Formula; Symmetry; Functional; Result
monoclinic NbLiTe₃O₁₂; P2, no. 3; r²SCAN; "field gradient Vzz (Li) -0.172 ×10²¹ V/m²; field gradient's asymmetry (Li) 0.49; quadrupole coupling size (Li) 0.167 MHz; highest NQR line (Li) 0.087 MHz; field gradient Vzz (Nb) -1.65 ×10²¹ V/m²; field gradient's asymmetry (Nb) 0.79"
stillwellite (CeSiBO₅); P3₁, no. 144; r²SCAN+U; "field gradient Vzz (Si) 4.02 ×10²¹ V/m²; field gradient's asymmetry (Si) 0.96; field gradient Vzz (B) 0.56 ×10²¹ V/m²; field gradient's asymmetry (B) 0.86; quadrupole coupling size (B) 0.546 MHz; highest NQR line (B) 0.305 MHz"